First-principles data

When NbW2B6 [R-3m, rhombohedral] is calculated with DFT-HSE06 (remark: doubtful: the cell and its end members may not have kept one structure), the energy of mixing from NbB2 and WB2 in the P6/mmm structure is -26.76 meV/atom.
We ran DFT-PBEsol on Nb2WB6 [R-3m] (remark: doubtful: the cell and its end members may not have kept one structure) and found that its energy of mixing from NbB2 and WB2 in the P6/mmm structure is -3.865 meV/atom.